{"formula": "unfunctionalized GaN(10-10)", "case": "ordered monolayer of the sulfonic acid C8H18O3S (R-SO3H → RSO3* + H*, R = octyl, H* on a surface anion), molecular coverage 3.04 nm⁻², 1 per periodic cell", "xc": "r²SCAN+rVV10 on rev-vdW-DF2 geometries", "remark": "this kind of calculation missed its lab check; such changes were mostly too negative", "work function shift relative to the uncoated surface, from the vacuum potential step in the absence of band bending [eV]": -0.37}
{"formula": "bare β-Ga2O3(010)", "case": "O atom (bonded to C, and to Ga of the surface) of intact adsorbed acetylacetone (enol), coverage 0.73 per nm²", "xc": "r²SCAN ΔSCF on r²SCAN+rVV10 geometries", "remark": "not checked against measurements; the surface is metastable, as it has a lower form; at best metastable, as a reacted form is lower; a bond of the surface opens", "shift in oxygen 1s binding energy from that of oxygen bonded to carbon in acetylacetone vapor [eV]": 0.55, "initial-state part of the O 1s shift (relative to O bonded to C in gaseous Hacac) [eV]": 1.69, "ΔBE_fs(O 1s) relative to O bonded to C in gas-phase Hacac [eV]": -1.14}